Crystal  Space group  System  Method  Remark  Result
hexagonal Ti$_6$ZnTe$_2$  P$\bar{6}$2m  (10$\bar{1}$0) slab, slab thickness = 12.2 Å  DFT (PBEsol)  -  E$_{vac}$ − E$_F$ 3.7 eV
rhombohedral Sc$_3$IrO$_6$  R$\bar{3}$  neutral missing iridium atom (site 2 of 2), calculated in a cell of 40 atoms  DFT (r2SCAN)  doubtful: the run may have ended in a false, metastable or unconverged electronic or spin state  calculated highest occupied to lowest unoccupied eigenvalue gap 0.000 eV
tetragonal Zr$_2$Ag$_3$  I4/mmm  (110) slab, slab thickness = 7.1 Å  EAM (force field)  -  surface energy per unit area 1.2 J/m²
cubic Na$_{16}$Ba$_6$N  Im$\bar{3}$m  neutral missing sodium atom (8-fold site), 46-atom simulation cell, with respect to the elemental phases  DFT (r2SCAN)  -  E$_{form}$ 0.4 eV